Calculations on orthorhombic SnWO5 (space group Pmn2_1) with PBE (remark: doubtful: it includes the strain energy of another functional's geometry) yield a ΔHf of -1.71 eV/atom.